DFT results

When amorphous SiO2 with one OH group to six Si, containing one interstitial Na atom (+1 charge state, Fermi level at the middle of the gap, averaged over supercells using the most stable site in each) is calculated with r2SCAN+rVV10 on r2SCAN geometries (remark: not checked against measurements; the glass is a bond-switching model), the incorporation energy with respect to bulk Na is -2.34 eV and the solution energy with a gas-phase Na atom as reference is -3.47 eV.

When one NH3 molecule in sp²-bonded amorphous BN (most stable site in a single supercell, center 1.93 Å from the nearest unperturbed host atom, shortest guest–host distance d(N–B) = 1.58 Å) is calculated with PBE0-D3(BJ) on r2SCAN+rVV10 geometries (remark: not checked against measurements; the glass is a bond-switching model; bonds of the glass change; for the intact gas, which may also react with the glass), the incorporation energy E_inc (free-gas reference, negative means bound) is -1.37 eV.

When interstitial Mn in TaSi2 in P6222 is calculated with PBEsol on r2SCAN geometries (remark: not checked against measurements), the E_sol(Mn) vs. bulk Mn is 1.97 eV.

We ran r2SCAN on C bound to the Ru vacancy in RuSi in Pm-3m (C adjacent to 2 Si and 3 Ru, E_f(vacancy) included, reference states: C(diamond) for the solute, pure Ru for the removed atom) (remark: not checked against measurements) and found that its heat of solution without zero-point correction is 4.49 eV.

When H at a vacancy trap site in Re in P63/mmc (H adjacent to 3 Re, relative to the vacancy-free host and H2 gas) is calculated with r2SCAN+rVV10 on rescaled r2SCAN geometries (remark: not checked against measurements), the heat of solution without zero-point correction is 3.03 eV and the solution energy with zero-point vibrational energy (ZPVE) evaluated at the r2SCAN level is 3.09 eV.

When a Mn-on-Zr substitution in NZr in Fm-3m is calculated with r2SCAN (remark: not checked against measurements), the solution energy of Mn relative to bulk Mn and bulk Zr is 2.52 eV.

We ran RPBE on r2SCAN geometries on an Al-on-P substitution in MoP in P-6m2 (remark: not checked against measurements) and found that its solution energy of Al relative to bulk Al and bulk P is 1.56 eV.

When one Kr atom in AlN in non-crystalline form (most stable site in a single supercell, center 0.79 Å from the nearest unperturbed host atom, shortest guest–host distance d(Kr–Al) = 2.55 Å) is calculated with rev-vdW-DF2 on r2SCAN+rVV10 geometries (remark: not checked against measurements; a learned potential made the glass; bonds of the glass change), the incorporation energy E_inc (free-gas reference, negative means bound) is 3.96 eV.

We ran optB86b-vdW on r2SCAN geometries on a Mo-on-Ti substitution in B2Ti in P6/mmm (chemical potentials bounded by the elemental phases or spontaneous vacancy formation, competing compounds not considered) (remark: not checked against measurements; may not be converged with the cell's size) and found that its Mo impurity formation energy in the Ti-rich limit, referenced to bulk Mo is 1.88 eV and its Mo impurity formation energy in the B-rich limit, referenced to bulk Mo is -1.41 eV.

When a Ti-on-Ru substitution in AlRu in Pm-3m is calculated with RPBE on r2SCAN geometries (remark: not checked against measurements), the solution energy of Ti relative to bulk Ti and bulk Ru is 0.07 eV.

When an extra Mg atom in amorphous fluorosilicate glass (SiOF) with 7% F (+1 charge state, Fermi level at the middle of the gap, averaged over supercells using the most stable site in each) is calculated with PBEsol on r2SCAN geometries (remark: not checked against measurements; the glass is a bond-switching model), the incorporation energy with respect to bulk Mg is 0.74 eV and the solution energy with a gas-phase Mg atom as reference is -0.98 eV.

We ran optB86b-vdW on r2SCAN geometries on a Si-on-N substitution in NTa in P-6m2 (remark: not checked against measurements; may not be converged with the cell's size) and found that its solution energy of Si relative to bulk Si and N2 is 6.07 eV.